Computed values

AlGaNSb [Pc, no. 7], uniaxial strain ε = +0.5% along [001]; PBE; electronic DOS in a window of about ±0.4 eV centered on the Fermi energy: 0.112 states/eV per atom; E_strain: 0.173 meV atom⁻¹; σ_uniaxial (tensile > 0): 0.707 GPa
CS₂Ta₃ [Amm2, no. 38]; rVV10; electronic DOS in a window of about ±0.4 eV centered on the Fermi energy: 0.492 states/eV per atom
Li₂MnO₈Ta₃ [R3m, no. 160], uniaxial strain ε = +3% along [0001]; rSCAN; electronic DOS in a window of about ±0.4 eV centered on the Fermi energy: 0.269 states/eV per atom; spin polarisation of the electronic states near the Fermi level: 8.36 %; largest local spin magnetic moment μ_spin: 4.340 μ_B
CN₂Nb₃ [C2/m, no. 12], under biaxial strain of -2.25% in the (001) plane; PBEsol; electronic DOS in a window of about ±0.4 eV centered on the Fermi energy: 0.412 states/eV per atom; E_strain: 20.54 meV atom⁻¹; average in-plane stress (tensile positive): -12.93 GPa
HfMo₂S₈Sn [C2/m, no. 12]; SCAN; electronic DOS in a window of about ±0.4 eV centered on the Fermi energy: 0.480 states/eV per atom
Au₃Cu₄NiSn₄ [Amm2, no. 38]; PBEsol; electronic DOS in a window of about ±0.4 eV centered on the Fermi energy: 0.332 states/eV per atom
W2Zr2Se7Te [P3m1]; vdW-DF-C09; electronic DOS in a window of about ±0.4 eV centered on the Fermi energy: 0.261 states/eV per atom
GaMn₃N [Pm3̄m, no. 221], ferromagnetic order; LDA; electronic DOS in a window of about ±0.4 eV centered on the Fermi energy: 0.863 states/eV per atom; spin polarisation of the electronic states near the Fermi level: -14.13 %; largest local spin magnetic moment μ_spin: 0.878 μ_B [experiment: GaMn3N (cubic, Pm-3m): ordered moment = 2.34 μB (for Mn, 4.2 K)]
Ag3Cu3Sn2 [Pm]; PBEsol+D3; electronic DOS in a window of about ±0.4 eV centered on the Fermi energy: 0.260 states/eV per atom
CoFe₂MnNi₈ [P4/mmm, no. 123], uniaxial strain ε = -4.5% along [001]; PBEsol; electronic DOS in a window of about ±0.4 eV centered on the Fermi energy: 0.959 states/eV per atom; spin polarisation of the electronic states near the Fermi level: -39.84 %; largest local spin magnetic moment μ_spin: 3.130 μ_B
FeLi₂Ni₃O₈ [R3̄m, no. 166], under biaxial strain of +0.75% in the (0001) plane; LDA; electronic DOS in a window of about ±0.4 eV centered on the Fermi energy: 0.482 states/eV per atom; spin polarisation of the electronic states near the Fermi level: -52.62 %; largest local spin magnetic moment μ_spin: 1.142 μ_B; E_strain: 0.742 meV atom⁻¹; average in-plane stress (tensile positive): 2.096 GPa
AlHf₂N₃Ti₂ [P3̄m1, no. 164], P = 16 GPa; LDA (VWN); electronic DOS in a window of about ±0.4 eV centered on the Fermi energy: 0.263 states/eV per atom